a polar Pca2_1 ZrO2(001) slab between the Ti faces of two TiN(111) electrodes shorted together (8 cation planes thick, rock-salt TiN strained to fit the film, abrupt single-domain model, polarization counted from cubic fluorite, with 1 O removed for each outermost cation at its top interface, polarized toward the top interface) was studied in r2SCAN+rVV10 (remark: not checked against measurements; the film became distorted at an interface), where its through-thickness strain in the middle of the film relative to bulk strained to the same in-plane lattice equals 0.2 % and its average out-of-plane polar displacement of cations relative to anions in the bulk equals 0.29 Å.